vacancy-ordered double perovskite cesium hexachloromolybdate(IV) (Fm-3m) by DFT (PBE) -> maximum on-site magnetic moment 1.34 μ_B, μ_0M_s 0.08 T, unsigned degree of spin polarisation at E_F 100 %, energy of the lowest non-ferromagnetic order relative to the ferromagnetic state 19 meV per magnetic atom
K2Co(SeO3)2 (R-3m) by r2SCAN+U -> maximum on-site magnetic moment 2.65 μ_B, μ_0M_s 0.00 T, energy of the lowest non-ferromagnetic order relative to the ferromagnetic state -5.4 meV per magnetic atom
Ba2NbMoO6 (P4_2/mmc) by r2SCAN+U -> maximum on-site magnetic moment 1.52 μ_B, μ_0M_s 0.00 T, energy of the lowest non-ferromagnetic order relative to the ferromagnetic state -208 meV per magnetic atom
K2FeO3 (P2_1/c) by r2SCAN+U -> maximum on-site magnetic moment 3.12 μ_B, μ_0M_s 0.00 T, energy of the lowest non-ferromagnetic order relative to the ferromagnetic state -52 meV per magnetic atom
HgFeF3 (C2/m) by r2SCAN+U -> maximum on-site magnetic moment 3.75 μ_B, μ_0M_s 0.00 T, energy of the lowest non-ferromagnetic order relative to the ferromagnetic state -11 meV per magnetic atom
EuRh2P2 (I4/mmm) by DFT (r2SCAN) -> maximum on-site magnetic moment 6.65 μ_B, μ_0M_s 0.00 T, unsigned degree of spin polarisation at E_F 0.0 %, energy of the lowest non-ferromagnetic order relative to the ferromagnetic state -6 meV per magnetic atom
Ti3Nb2RhSn3 (P6_3/mcm) by DFT (r2SCAN) -> maximum on-site magnetic moment 0.16 μ_B, μ_0M_s 0.04 T, unsigned degree of spin polarisation at E_F 11 %, energy of the lowest non-ferromagnetic order relative to the ferromagnetic state 1 meV per magnetic atom
MnGa3O6 (C2/m) by DFT (r2SCAN) -> maximum on-site magnetic moment 3.19 μ_B, μ_0M_s 0.00 T, energy of the lowest non-ferromagnetic order relative to the ferromagnetic state -49 meV per magnetic atom